HfTaV$_4$ (F$\bar{4}$3m, no. 216), $\mathrm{Ti_{Ta}}$ defect, 1 in 4; PET-OMAD-S (machine-learned potential); substitution energy: 0.44 eV
HfTi$_2$TaSi$_8$ (Pm, no. 6), $\mathrm{Pb_{Ti}}$ defect (site 2 of 2), 1 in 4; r2SCAN meta-GGA; substitution energy: 6.01 eV
Fe$_2$VN$_3$ (P3m1, no. 156), $\mathrm{Nb_{V}}$ defect, 1 in 4; MACE-MPA-0 (machine-learned potential); substitution energy: 0.28 eV
NaInS2 (R-3m), As substituting for S, 1 in 14; MACE-MPA-0 (machine-learned potential); substitution energy: 1.68 eV